Calculated properties

r2SCAN and r2SCAN+rVV10 gives YPSe2S2 (space group P-1) a static εr of 8.2.

r2SCAN and HSE06 gives MnTiS3 (space group R-3) a static εr of 40.5.

r²SCAN gives Ca2CrN3 (space group P-1) a static εr of 15.7.

r²SCAN gives Lu3Ga5O12 garnet a static εr of 13.2.

r²SCAN gives horváthite-(Y) (NaY(CO3)F2) a static εr of 7.2.

r²SCAN predicts that Na2Ga2GeS6 (space group Fdd2) has a static εr of 8.4.

r²SCAN gives TiSnO4 (space group I41md) a static εr of 100.0.

r²SCAN gives TlIO3 (space group R3m) a static εr of 24.3.

r2SCAN and HSE06 predicts that LiLa2ReO6 (space group P21/c) has a static εr of 24.5.

r2SCAN and HSE06 gives Ca2ScOsO6 (space group P21/c) a static εr of 20.8.

r²SCAN gives Na2GeS3 (space group P21/c) a static εr of 8.2.

r2SCAN and r2SCAN+rVV10 predicts that NaAlTe2 (space group I4/mcm) has a static εr of 14.4.

r²SCAN gives Ca5V3O12F (space group P-1) a static εr of 11.2.

r²SCAN gives Sr2Sc2O5 (space group C2/m) a static εr of 13.4.

r2SCAN+U+rVV10 and HSE06 gives CrSn2F6 (space group P-1) a static εr of 9.9.

r2SCAN and r2SCAN+rVV10 predicts that WMoS4 (space group Cmm2) has a static εr of 11.0.